DFT results

Pt3Au2Ga6Al4 in Immm was studied in r²SCAN, where its ΔH$_{f}$ equals -0.61 eV atom⁻¹.

Within r2SCAN+U, monoclinic KMn$_{2}$O$_{4}$ in C2/c is found to have a ΔH$_{f}$ of -1.81 eV atom⁻¹.

Within r2SCAN+rVV10, orthorhombic Cs$_{2}$BeSiO$_{4}$ in Imm2 is found to have a ΔH$_{f}$ of -2.64 eV atom⁻¹.

Within r2SCAN+rVV10, tetragonal CsAgWO$_{4}$ in I-4 is found to have a ΔH$_{f}$ of -1.87 eV atom⁻¹.

Within GGA-PBE, triclinic In$_{2}$Hf$_{5}$O$_{13}$ in P1 is found to have a ΔH$_{f}$ of -2.92 eV atom⁻¹.

Within GGA-PBE, CaNiSi2 in Cmcm is found to have a ΔH$_{f}$ of -0.59 eV atom⁻¹.

Within r²SCAN, monoclinic CuVO$_{3}$ in P2$_{1}$/m is found to have a ΔH$_{f}$ of -1.87 eV atom⁻¹.

Within r2SCAN+rVV10, Ni3Bi2Se2 in R-3m is found to have a ΔH$_{f}$ of -0.17 eV atom⁻¹.

orthorhombic V$_{2}$BeP in Amm2 (spin-restricted) was studied in r²SCAN, where its ΔH$_{f}$ equals -0.64 eV atom⁻¹.

Within r²SCAN, monoclinic diindium triselenide in Cc is found to have a ΔH$_{f}$ of -0.69 eV atom⁻¹. In experiments on In2Se3 (hexagonal), the formation enthalpy is -343 kJ/mol, or -0.711 eV/atom.

Co₂NaO₆Sc in Pmc2₁, No. 26 was studied in r²SCAN, where its ΔH$_{f}$ equals -1.83 eV atom⁻¹.

Si2H3F5 in R3m was studied in r2SCAN+D4, where its ΔH$_{f}$ equals -2.10 eV atom⁻¹.

orthorhombic PbBiTe$_{2}$Br in Pnma was studied in r2SCAN+rVV10, where its ΔH$_{f}$ equals -0.52 eV atom⁻¹.

Within HSEsol, tetragonal silver aluminium telluride in I-42d is found to have a ΔH$_{f}$ of -0.47 eV atom⁻¹.

Within r2SCAN+U, triclinic MnVOF$_{5}$ in P1 is found to have a ΔH$_{f}$ of -2.82 eV atom⁻¹.

monoclinic NaLi$_{5}$B$_{2}$N$_{4}$ in P2$_{1}$ was studied in r²SCAN, where its ΔH$_{f}$ equals -0.89 eV atom⁻¹.

Within GGA-PBE, cubic LiNi$_{2}$Ga in Fm-3m is found to have a ΔH$_{f}$ of -0.33 eV atom⁻¹.

Within r2SCAN+rVV10, rhombohedral Zr$_{2}$CCl$_{2}$ in R-3m is found to have a ΔH$_{f}$ of -1.79 eV atom⁻¹.

NdMg5Pt3 in Amm2 was studied in r²SCAN, where its ΔH$_{f}$ equals -0.79 eV atom⁻¹.

Within r²SCAN, cubic KSmAu$_{4}$ in F-43m is found to have a ΔH$_{f}$ of -0.39 eV atom⁻¹.

trigonal SrNi$_{3}$O$_{6}$ in P-31m was studied in r2SCAN+rVV10, where its ΔH$_{f}$ equals -1.53 eV atom⁻¹.

Within r2SCAN+rVV10, Cl₆Co₂Rh in Pnnm, No. 58 is found to have a ΔH$_{f}$ of -0.91 eV atom⁻¹.

AuIn2 in Fm-3m was studied in GGA-PBEsol, where its ΔH$_{f}$ equals -0.25 eV atom⁻¹. In the lab, it shows a formation enthalpy of -18 kcal/mol, or -0.26 eV/atom (298.15 K).

Within GGA-PBE, tetragonal LaIrB in P4/nmm (spin-restricted) is found to have a ΔH$_{f}$ of -0.53 eV atom⁻¹.